{"compound": "ordered Cd0.6Hg0.4Se", "space_group": "R3m, No. 160", "system": "(11-20) facet, 6.5 Å film", "method": "HSE06 hybrid DFT", "E_vac − E_CBM [eV]": 4.10}
{"compound": "SnHf2S6", "space_group": "P-31m, No. 162", "system": "nanosheet, 1 layer", "method": "DFT-LDA", "E_vac − E_CBM [eV]": 6.07}
{"compound": "SnZrTe4", "space_group": "Cmc21, No. 36", "system": "nanosheet, 2 layers", "method": "rev-vdW-DF2", "E_vac − E_CBM [eV]": 4.38}
{"compound": "VZnO3", "space_group": "Cmcm, No. 63", "system": "(010) facet, 15.2 Å film", "method": "r2SCAN+rVV10", "E_vac − E_CBM [eV]": 4.31}
{"compound": "Sr2ZnO2I2", "system": "S substituting for O in a sheet, 1 in 8", "method": "r2SCAN meta-GGA", "E_vac − E_CBM [eV]": 3.46}
{"compound": "SrS3", "space_group": "Aea2", "system": "(100) surface, 6.7 Å film", "method": "DFT (PBEsol)", "E_vac − E_CBM [eV]": 3.68}
{"compound": "HfZrN2O", "space_group": "I4mm", "system": "(100) surface, 4.0 Å film", "method": "DFT (PBEsol)", "E_vac − E_CBM [eV]": 1.98}
{"compound": "PdTi2S6", "space_group": "P-1, No. 2", "system": "nanosheet, 3 layers", "method": "rev-vdW-DF2", "E_vac − E_CBM [eV]": 5.50}
{"compound": "GaAlNSb", "space_group": "Cc", "system": "(010) surface, 3.7 Å film", "method": "HISS+SOC", "E_vac − E_CBM [eV]": 3.43}
{"compound": "BeZnTe2", "system": "(010) film, about 8 Å thick ({11-20} on the underlying hexagonal axes), with Se for the outermost Te", "method": "r2SCAN meta-GGA", "E_vac − E_CBM [eV]": 3.00}
{"compound": "CoI2O6", "space_group": "P21, No. 4", "system": "(100) facet, 10.8 Å film", "method": "DFT (PBEsol)", "E_vac − E_CBM [eV]": 4.65}
{"compound": "ordered GaP0.8As0.2", "space_group": "I-4m2, No. 119", "system": "(100) facet, 7.8 Å film", "method": "vdW-DF3-opt2", "E_vac − E_CBM [eV]": 4.30}
{"compound": "Sb2SeTe2", "space_group": "C2/m, No. 12", "system": "nanosheet, 2 layers", "method": "rev-vdW-DF2", "E_vac − E_CBM [eV]": 4.73}
{"compound": "orthorhombic-I HfO2", "space_group": "Pbca", "system": "(010) surface, 5.0 Å film", "measured": "HfO2 (phase not stated): electron affinity 2.5 eV", "method": "r2SCAN meta-GGA", "E_vac − E_CBM [eV]": 3.10}
{"compound": "CdPb3SeTe3", "space_group": "Cm, No. 8", "system": "(010) facet, 4.4 Å film", "method": "DFT (PBEsol)", "E_vac − E_CBM [eV]": 3.45}
{"compound": "ordered CdS0.6Te0.4", "space_group": "R3m, No. 160", "system": "(11-20) facet, 4.3 Å film", "method": "HSE06 hybrid DFT", "E_vac − E_CBM [eV]": 3.32}
{"compound": "Mo3S5Te", "system": "nanosheet", "method": "r2SCAN meta-GGA", "remark": "doubtful", "E_vac − E_CBM [eV]": 3.64}
{"compound": "CaMgSb2", "system": "(100) film, about 9 Å thick ({100} on the underlying tetragonal axes)", "method": "optPBE-vdW", "E_vac − E_CBM [eV]": 3.81}
{"compound": "InP", "system": "(110) thin film, about 10 Å thick, with Sb for the outermost P", "method": "HISS+SOC", "E_vac − E_CBM [eV]": 3.88}
{"compound": "HfS2", "space_group": "R-3m, No. 166", "system": "nanosheet, 2 layers", "method": "mTASK", "E_vac − E_CBM [eV]": 4.59}
{"compound": "Al2B2P3Sb", "space_group": "R3m", "system": "(11-20) surface, 3.7 Å film", "method": "HLE17", "E_vac − E_CBM [eV]": 5.13}
{"compound": "CaZnSn", "space_group": "F-43m", "system": "(110) surface, 7.0 Å film", "method": "optB88-vdW", "E_vac − E_CBM [eV]": 3.90}
{"compound": "N2S3Cl2", "space_group": "P21", "system": "sheet, 2 layers", "method": "TASK", "remark": "doubtful", "E_vac − E_CBM [eV]": 4.15}
{"compound": "Be2CaP2", "space_group": "P-3m1, No. 164", "system": "(10-11) facet, 8.7 Å film", "method": "DFT (PBEsol)", "E_vac − E_CBM [eV]": 2.95}
{"compound": "InCuSrS3", "space_group": "P21/m, No. 11", "system": "(010) facet, 7.8 Å film", "method": "DFT (PBEsol)", "E_vac − E_CBM [eV]": 3.41}
{"compound": "AgMgRbTe2", "system": "(100) thin film, about 9 Å thick, with Se for the outermost Te", "method": "GAM", "E_vac − E_CBM [eV]": 2.91}
{"compound": "SnSe3", "space_group": "P21/m, No. 11", "system": "(100) facet, 5.6 Å film", "method": "rev-vdW-DF2", "E_vac − E_CBM [eV]": 4.42}
{"compound": "trigonal ZrLi2F6", "system": "(10-11) facet, 12.6 Å film", "method": "DFT (PBEsol)", "E_vac − E_CBM [eV]": 3.30}
{"compound": "TaNO", "space_group": "I41md, No. 109", "system": "(110) facet, 9.7 Å film", "method": "HSE06 hybrid DFT", "E_vac − E_CBM [eV]": 3.82}
{"compound": "KIn2ClBr2", "space_group": "I4/mmm", "system": "(110) surface, 12.9 Å film", "method": "HSE06 hybrid DFT", "E_vac − E_CBM [eV]": 2.20}
{"compound": "GeBi2S4", "space_group": "R-3m, No. 166", "system": "nanosheet, 1 layer", "method": "rVV10", "E_vac − E_CBM [eV]": 5.33}
{"compound": "InLaOSe2", "space_group": "Aem2, No. 39", "system": "(110) facet, 7.9 Å film", "method": "DFT (PBEsol)", "E_vac − E_CBM [eV]": 4.00}